Simulation summary

Within HSE06, TaNb2W2Mo intermetallic in Cmmm is found to have a calculated energy gap of 0.00 eV.
Within r²SCAN, SrNi2Ga2 intermetallic in Fddd is found to have a ΔHf of -0.41 eV per atom.
ScPtIn2 intermetallic in Cmcm was studied in GGA-PBEsol, where its ΔHf equals -0.68 eV per atom.
Within GGA-PBEsol, the (010) surface of Cd2SeTe in Cm (8.9 Å film) is found to have a surface formation energy of 0.25 J/m2.